First-principles data

hydrogen interstitial defect in a-In-Ga-O, In/Ga = 1/5, sample #4 (180 atoms), Fermi level at the CBM, relative to ½H2 by HSE06 (remark: a learned potential made the glass; not checked against measurements) → formation energy at the most stable site (charge +1) -0.55 eV, formation energy at the most stable site (charge -1, counting only the hydride at -1) -0.02 eV
a-SiCN:H (21 at.% H, Si46N32C26H28), reaction Si-C + NH3 → Si-NH2 + H-C of one molecule with one Si-C bond, for one representative 1.9 Å Si–C bond, attacked Si coordinated by 2 N and 2 C, leaving C by 2 H and 2 Si, at 107°, 110° and 112° to the breaking bond by rev-vdW-DF2 on r2SCAN+rVV10 geometries (remark: the same calculation in r2SCAN+rVV10 missed its lab check on reaction energies; the glass is a bond-switching model; this glass's gap and easiest reactions may be those of defects) → reaction energy (from the free gas and the empty glass, negative if favourable) 0.76 eV
Al3Zr (Pm-3m, no. 221), paired Al and Zr vacancies by r2SCAN (remark: this method missed its lab check on diffusion in compounds) → effective formation energy (stoichiometric crystal at 300 °C) 1.36 eV
gaseous Ir(NH2)3⁺, doublet, cation of: triamidoiridium by ωB97X-D3(BJ) → Ir-N distance (center to ligand) 1.844 Å, N-Ir-N angle 120 degrees
Ge (Fd-3m, no. 227), uniaxial deformation normal to the (110) planes, Poisson effect suppressed by r2SCAN (remark: not checked against measurements) → ideal strength in uniaxial strain (first peak of the true stress) 15.5 GPa, engineering tensile strain at the peak stress 24 %, ratio of the ideal strength to the longitudinal modulus 0.103
protolytic elimination of CH4 from SiCl(CH3)3 + HCl to form SiCl2(CH3)2 in the gas phase by transition-state theory with Eckart tunneling on CCSD(T)//ωB97X-D3(BJ) (remark: the same calculation in ωB97M-V missed its lab check on rates) → log10 of the rate constant in cm³ molecule⁻¹ s⁻¹ (100 °C, high-pressure limit) -36.7, log10 of the rate constant in cm³ molecule⁻¹ s⁻¹ (200 °C, high-pressure limit) -31.8, log10 of the rate constant in cm³ molecule⁻¹ s⁻¹ (300 °C, high-pressure limit) -28.6, log10 of the rate constant in cm³ molecule⁻¹ s⁻¹ (400 °C, high-pressure limit) -26.3
β-SiC, point defect Ti(i), Δμi = 0 for all elements, relative to the elemental phases by rev-vdW-DF2 with HSE06 band edges (remark: a lower state may be missing; an unsure finite-size correction; not checked against measurements) → formation energy with Fermi level in mid gap 5.41 eV, most stable charge with Fermi level in mid gap 3 e
Si-terminated Mo3Si(110) slab with C substituted at one Si site 3.2 Å below the surface, C shifts off the site during geometry optimization by r2SCAN+rVV10 on rescaled rev-vdW-DF2 geometries (remark: the same calculation in rev-vdW-DF2 missed its lab check on pure metals) → substitution energy (C taken from gaseous CH4 minus 2 H2, Si returned to solid Si) 5.27 eV
bare TiN(100), reaction RuCp2 → Ru(C5H5)* + C5H5* (RuCp2 = bis(cyclopentadienyl)ruthenium), 1.16 nm² cell by r2SCAN+rVV10 (remark: not checked against measurements) → reaction energy (from the separated reactants to the adsorbed products) -1.73 eV
non-crystalline SiBCN with 8 atom % H (represented by Si28B24N54C8H10), reaction B-C + HF → B-F + H-C of one molecule with one B-C bond, at the bond with the lowest TS energy found by PBE0-D3(BJ) on r2SCAN+rVV10 geometries (remark: barely checked against measurements; the glass is a bond-switching model; this glass's gap and easiest reactions may be those of defects; probably about 0.2 eV too low, to judge by coupled cluster on molecules; the molecule may have easier ways to react) → activation barrier (from the molecule's lowest state beside the bond) 0.96 eV
amorphous InGaZnO4, O atom (bonded to 1 In, 1 Ga and 3 Zn; 2.63 Å from the defect) at interstitial H (charge -1; as H on metal; nearest metals Zn at 1.7 Å, Zn at 1.8 Å, In at 2.2 Å, Zn at 2.5 Å and In at 3.2 Å) by r2SCAN (remark: not checked against measurements; a learned potential made the glass; usually not the lowest form at this charge; without the cell's charged background, about 0.2 eV higher per unit of positive charge; with the core hole its sign may differ) → initial-state O 1s binding-energy shift (relative to its element's mean in the defect-free film) -0.13 eV, initial-state O 1s binding-energy shift (relative to the same atom without the defect) -0.35 eV
Mg-doped GaAs (F-43m, 3.4×10²⁰ cm⁻³, 1.56% of Ga sites substituted), ordered neutral dopants, r2SCAN lattice parameters of the pristine host, site symmetry -43m by r2SCAN (remark: not checked against measurements) → mean nearest-neighbor distance of Mg 2.530 Å, displacement of Mg from the lattice site 0.00 Å, mean nearest-neighbor distance of the replaced atom in the undoped host 2.454 Å
Ru_3 cluster adsorbed on Cu(100), lowest-energy structure found, unreacted with the surface by RPBE (remark: the same calculation in r2SCAN+rVV10 missed its lab check) → binding energy per atom against isolated adatoms (positive if bound) 0.86 eV, energy to detach one atom as an isolated adatom 1.19 eV, energy per atom relative to the bulk metal 1.94 eV, binding energy per atom against free atoms (positive if bound) 4.04 eV
gaseous tfac, name: the neutral radical of the trifluoroacetylacetonato ligand by B2GP-PLYP-D3(BJ)//ωB97X-D3(BJ) → adiabatic electron affinity 3.57 eV
hexagonal La2O3, Ti(La)-Vac(La) associate, lowest-energy state along the hop path by PBEsol (remark: not checked against measurements) → relaxation volume (charge -2, Fermi level at the valence band top) -0.8 Å³, relaxation volume (charge -2, Fermi level at the conduction band bottom) -1.5 Å³
clean Ir(111) surface, W atom (bonded to 6 C) of intact adsorbed W(CO)6, adsorption density 0.98 nm⁻² by r2SCAN ΔSCF on r2SCAN+rVV10 geometries (remark: its lab check passed, but had no case like this; its calibration, in a metal, may not carry over; at best metastable, as a reacted form is lower; less sure for a transition metal in a compound) → core-level W 4f7/2 binding energy (from the Fermi level, calibrated to one measured line) 31.36 eV
gas-phase dissociative electron attachment e⁻ + Si(NHtBu)2 → Si(NHtBu)⁻ + NHtBu by ωB97M-V//ωB97X-D3(BJ) (remark: not checked against measurements; a ground state's spin is unsure) → thermochemical threshold energy at 0 K 4.05 eV
amorphous In-Ga oxide (In:Ga = 2:1), Ga atom (bonded to 5 O; 3.77 Å from the defect) at interstitial H (charge -1; as H on metal; nearest metals Ga at 1.8 Å, In at 1.8 Å, In at 2.9 Å, Ga at 3.0 Å and Ga at 3.3 Å) by LAK on r2SCAN geometries (remark: such values missed their lab check; a learned potential made the glass; usually not the lowest form at this charge) → quadrupole coupling C_Q of ⁷¹Ga -23.7 MHz
clean Ge(001)-(2×1) apart from the reaction site, reaction PH2* → PH* + H* (decomposition of an adsorbed fragment; the group's H moves to a surface Ge atom that is three or more bonds from its site, and its P atom bonds to a surface Sn atom that is bonded to its site) at the two atoms of one dimer (Ge-PH2 and Sn-H), 2.56 nm² supercell by HSE06-D3(BJ)//r2SCAN+rVV10 (remark: not checked against measurements) → reaction energy 0.09 eV
gas-phase reaction NH3 → NH2 + H by r2SCAN+rVV10//PBE0-D3(BJ) (remark: not checked against measurements) → reaction enthalpy at 298 K 430.2 kJ/mol
Cl-terminated Si(100)-(2×1) (one Cl per dimer atom), F atom (bonded to Si of the surface; F-surface Si 1.60 Å) of reacted F2 (split into 2 × F (on Si)), adsorption density 0.85 nm⁻² by PBEsol ΔSCF on r2SCAN+rVV10 geometries (remark: not checked against measurements; other products may be lower) → core-level F 1s binding-energy shift (relative to F bonded to F in gaseous F2) -5.87 eV
reaction Ir(Me-amd)(CO)2* → Ir(Me-amd)(CO)* + CO* on Al/Ir-terminated IrAl(110), Me-amd: N,N'-dimethylacetamidinate by rev-vdW-DF2 (remark: this method puts whole depositions too far uphill) → reaction energy (each species adsorbed separately) -0.78 eV
amorphous phase of In-Ga-Zn-O with 1:2:1 cation stoichiometry, H atom (neighbours Ga at 1.74 Å (which has 3 O), In at 1.90 Å (5 O); nearest O at 2.46 and 2.52 Å) at an O vacancy holding one H (charge +1; as H on metal; the missing O was bonded to 1 In and 2 Ga; nearest metals Ga at 1.9 Å, In at 2.0 Å, Ga at 2.9 Å, In at 3.1 Å and Zn at 3.3 Å) by HSE06 on r2SCAN geometries (remark: such values missed their lab check, which had only other elements; a learned potential made the glass; includes a lasting rearrangement of the glass) → quadrupole coupling C_Q of ²H 0.078 MHz, field-gradient asymmetry η 0.04
MoO2Cl2 on C2H5-precovered Mo(110) (3.6 C2H5/nm²), supercell area of 1.12 nm² by RPBE//rev-vdW-DF2 (remark: the same calculation in rev-vdW-DF2 missed its lab check on clean surfaces; it may split as it lands) → adsorption energy (negative if bound) -2.22 eV, change in adsorption energy from the clean surface (positive if weaker) 0.66 eV
aqueous-phase reaction of F⁻ with the gallium silicate model cluster Si(OH)3–OGa(OH)2(H2O) that breaks the Si–O bond, 3 additional explicit water molecules, 1 M etchant, associative mechanism by LC-ωPBE-D3(BJ)/SMD//B3LYP-D4 (remark: this method missed its lab check; includes the metal's uptake of water; the metal may hold too few waters; forms with a further bridge, which can be much lower, were left out) → Gibbs energy of the reactant complex relative to the separated reactants (25 °C) -11.5 kJ/mol, Gibbs energy of the first transition state relative to the separated reactants (Si-F forms, 25 °C) 60.4 kJ/mol, Gibbs energy of the intermediate relative to the separated reactants (adduct, 25 °C) 9.0 kJ/mol, Gibbs energy of the second transition state relative to the separated reactants (Si-O breaks, 25 °C) 22.1 kJ/mol, Gibbs energy of the product complex relative to the separated reactants (25 °C) -3.8 kJ/mol
α-PbO2-type (TiO2)_8 cell with 1 × Be_Ti and 1 × V_O, most stable configuration found, fully relaxed cell by r2SCAN+rVV10 (remark: this method missed its lab check; the α-PbO2-type cell is partly reconstructed; these methods wrongly put other TiO2 phases below rutile; the α-PbO2-type cell's phonons weren't tested) → energy relative to the rutile phase -13.0 meV per formula unit
polar Pca2_1 Hf0.5Zr0.5O2(111) slab between the (0001) faces of two ruthenium electrodes shorted together, 6 cation planes thick, ordered alloy, hcp Ru strained to fit the film, abrupt single-domain model, polarization counted from cubic fluorite, with 1/4 O removed for each outermost cation at its top interface, polarized toward the top interface by HSE06 band edges on the r2SCAN+rVV10 line-up (remark: this method missed its lab check) → electron barrier (interface that the polarization points away from) 2.22 eV, electron barrier (interface that the polarization points toward) 2.29 eV, hole barrier (interface that the polarization points away from) 3.52 eV, hole barrier (interface that the polarization points toward) 3.45 eV
one Li atom on free-standing monolayer h-BN with a four-atom hole (one N and its three neighbours) whose 6 rim atoms each carry one H by RPBE on r2SCAN+rVV10 geometries (remark: the same calculation in r2SCAN+rVV10 missed its lab check) → binding energy (at its deepest site, against the free atom, positive if bound) 0.10 eV, energy relative to the free atom (at the transition state for passing through) 0.42 eV, energy relative to an adatom on the pristine sheet (at its deepest site) -0.16 eV, energy relative to an adatom on the pristine sheet (at the transition state for passing through) 0.36 eV
ferroelectric Pca2_1 ZrO2(001) film sandwiched between Ti-terminated TiN(111) electrodes under short-circuit conditions, 4 cation planes thick, rock-salt TiN strained to fit the film, abrupt single-domain model, polarization counted from cubic fluorite, polarity named as it started by r2SCAN+rVV10 (remark: not checked against measurements) → mean out-of-plane polar cation-anion offset in the bulk 0.29 Å
β-Si3N4(0001) with 6.0 F and 6.0 NH per nm², recoil ejection of NH from the surface, 1.50 nm² cell, 0 K, initial velocity along the outward normal given to the whole NH unit, which is anchored by 2 N-Si bonds and whose N sits 1.32 Å below the top atom by HSE06 on r2SCAN geometries (remark: not checked against measurements) → frozen-atom removal energy (to take neutral NH far away with every atom frozen) 7.58 eV
Sn-doped rutile TiO2 (1 Sn replacing Ti in 8 formula units), coherent (101) epitaxy on MoO2, film symmetry P1, undistorted rutile basis, one domain at 0 K with the strain frozen by LDA (remark: the same calculation in r2SCAN+rVV10 missed its lab check; for one orientation of the dopants; the cell is polar, so this may be a frozen ferroelectric's response; undoped rutile TiO2 comes out much too soft) → lowest principal static permittivity 89.9, middle principal static permittivity 125, highest principal static permittivity 153
CCl2Br + F channel of gas-phase CFCl2Br dissociation by ωB97M-V//ωB97X-D3(BJ) (remark: not checked against measurements) → bond dissociation energy at 0 K 4.52 eV